Within HSE06-D3(BJ)//r2SCAN+rVV10, the etch step (*O)GeF3 + H2O(g) → *OH + GeF3(OH)(g) (H2O breaking the last Ge-O back bond; once the site has reacted with 2 HF; Ge in place of the reacting Si atom; the site also has a dative bond to *OH) on α-cristobalite SiO2(101) slab terminated by 4.9 single Si–OH groups per nm² of surface (1.63 nm² supercell) (remark: not checked against measurements) is found to have a reactant adsorption energy (negative if bound) of -0.77 eV, a ΔE_rxn with reactants and products at infinite separation of 0.20 eV, a rxn energy (sep. reactants → sep. products, best site found) of 0.09 eV, a reaction energy ΔEr (free reactants to adsorbed products, desorption excluded) of -0.65 eV and an energy required to desorb the volatile reaction product of 0.85 eV.
Within RPBE ΔSCF on r2SCAN+rVV10 geometries, an N atom (bonded to 2 H and C, and to Ru of the surface) of intact adsorbed BuNH2 on H/Ru(0001) (1 ML, fcc hollow) (surface coverage 0.99 nm⁻²) (remark: its lab check passed, but had no case like this) is found to have a N 1s binding energy (referenced to the Fermi level, calibrated to one measured line) of 399.35 eV.
the reaction of adsorbed SiH4 with adsorbed Cl to give adsorbed SiH3 and adsorbed HCl on Rh(111) pre-covered with 4.0 Cl atoms per nm² (1.01 nm² surface supercell) was studied in RPBE//rev-vdW-DF2 (remark: not checked against measurements; an adsorbed state may be short-lived; it may split as it lands), where its ΔE_rxn (species adsorbed separately) equals -0.62 eV.
An O atom (neighbours Zn at 1.86 Å (which has 3 O), Ga at 1.92 Å (4 O), Zn at 2.14 Å (5 O), In at 2.27 Å (5 O); 3.47 Å from the defect) at an O vacancy (charge +2; the missing O was bonded to 1 In and 2 Zn; nearest metals Zn at 2.6 Å, Zn at 2.7 Å, In at 3.1 Å, Zn at 3.5 Å and Ga at 3.6 Å) in a-InGaZnO4 obtained at a quenching rate of 270 K ps⁻¹ was studied in r2SCAN meta-GGA (remark: such values missed their lab check; a learned potential made the glass; includes a lasting rearrangement of the glass), where its ¹⁷O quadrupole coupling constant (C_Q) equals 3.08 MHz and its quadrupole asymmetry parameter η equals 0.37.